Mn-Pd compound MnPd5 (Cmmm) / r²SCAN / magnetic polarization (J = μ_0M) from r2SCAN 0.75 T / magnetic anisotropy field μ₀H_K calculated self-consistently with r²SCAN 1.12 T / self-consistent r2SCAN energy-product limit 113 kJ/m³ / hardness parameter κ from self-consistent r2SCAN calculations 0.86
tungsten iron boride (W2FeB2) (P4/mbm) / r²SCAN / magnetic polarization (J = μ_0M) from r2SCAN 0.00 T
Nb-Fe-Co compound Nb2Fe3Co (P6_3/mmc) / r²SCAN / magnetic polarization (J = μ_0M) from r2SCAN 1.26 T / magnetic anisotropy field μ₀H_K calculated self-consistently with r²SCAN 3.1 T / self-consistent r2SCAN energy-product limit 316 kJ/m³ / hardness parameter κ from self-consistent r2SCAN calculations 1.12
tetragonal triiron boride (I-4) / r²SCAN / magnetic polarization (J = μ_0M) from r2SCAN 2.15 T
Co2GaAl (P4/mmm) / r²SCAN / magnetic polarization (J = μ_0M) from r2SCAN 0.00 T
Tc-Ni compound TcNi (P4/mmm) / r²SCAN / magnetic polarization (J = μ_0M) from r2SCAN 0.27 T
LaFe9Si4 (I4/mcm) / r²SCAN / magnetic polarization (J = μ_0M) from r2SCAN 1.34 T / magnetic anisotropy field μ₀H_K calculated self-consistently with r²SCAN -1.9 T / self-consistent r2SCAN energy-product limit 0 kJ/m³ / hardness parameter κ from self-consistent r2SCAN calculations 0.00
calcium manganese carbide (CaMnC) (P4/nmm) / r²SCAN / magnetic polarization (J = μ_0M) from r2SCAN 0.00 T
Ti-V-Co compound Ti2V2Co (I4/mmm) / r²SCAN / magnetic polarization (J = μ_0M) from r2SCAN 0.00 T
manganese iron zinc nitride (Mn6FeZnN2) (P4/mmm) / r²SCAN / magnetic polarization (J = μ_0M) from r2SCAN 0.00 T
Fe2TcAl (Fm-3m) / r²SCAN / magnetic polarization (J = μ_0M) from r2SCAN 0.00 T